First-principles data

Formula & System & Theory & Remark & Result \\
\hline
phosphorus ingress at the stepped (10$\bar{1}$5) face of ruthenium & 1.0 P atoms/nm², from the most stable surface site to the most stable site 2.15–4.3 Å below the surface & BEEF-vdW + harmonic transition-state theory on rescaled rev-vdW-DF2 geometries and vibrations & not checked against measurements; a lower route may have been missed & decimal logarithm of the rate constant k in reciprocal seconds at 200 °C -49.6; decimal logarithm of the rate constant k in reciprocal seconds at 300 °C -38.8; decimal logarithm of the rate constant k in reciprocal seconds at 400 °C -31.2 \\
Si on Ga's site near the interface of Si3N4 on the polar faces of Al0.25Ga0.75N & 3.2 Å into the Al0.25Ga0.75N from interface 1, the metal face, (0001), of Al0.25Ga0.75N against Si3N4 & r²SCAN & one site in one model; shallow levels aren't counted & stable charge from the valence band maximum to the conduction band minimum of Al$_{0.25}$Ga$_{0.75}$N 1 e \\
amorphous ternary oxide containing indium and gallium in a mole ratio of 1 to 5 & Ga atom (bonded to 5 O; 3.87 Å from the defect) at an O vacancy (charge 0; the missing O was bonded to 3 Ga; nearest metals Ga at 1.7 Å, Ga at 2.2 Å, Ga at 2.2 Å, Ga at 3.4 Å and Ga at 3.5 Å) & r²SCAN & such values missed their lab check; a learned potential made the glass; includes a lasting rearrangement of the glass & ⁷¹Ga quadrupole coupling C_Q (eQV_zz/h) 20.4 MHz; η (EFG) 0.10 \\
polar orthorhombic (Pca21) ZrO2 with uncompensated vacancies on 1.56% of the O sites & (111) film at 0% biaxial strain, Zr32O63 cell, uniform polarization reversal with the polar and spacer layers swapping roles & LDA & the same calculation in r2SCAN+rVV10 missed its lab check; real films switch at far lower fields & intrinsic coercive field for forward switching, from the steepest slope of the energy path 11.0 MV/cm; homogeneous-switching coercive field from the path's steepest slope, backward 9.3 MV/cm \\